{"compound": "F on O's site in amorphous Ga-Zn oxide (Ga:Zn = 1:5)", "system": "at an O site originally bonded to Ga at 1.80 Å, Ga at 1.82 Å, Zn at 1.96 Å, Fermi level at the conduction band minimum, against ½F2 and ½O2", "method": "HISS", "remark": "a learned potential made the glass; not checked against measurements; one site in one model; a lower form of another sort isn't counted", "E_form, charge state +1 [eV]": 0.71}
{"compound": "V_O defect in the interface region of Si4O5N2 on Si(001)", "system": "4.8 Å into the amorphous Si4O5N2 from interface 2, at a site bonded to 2 Si, Fermi level at the VBM of Si, against O2 molecules", "method": "r2SCAN", "remark": "one site in one model; probably a metastable form; not converged with the cell's size; not checked against measurements", "E_form(q = +2) [eV]": 6.69}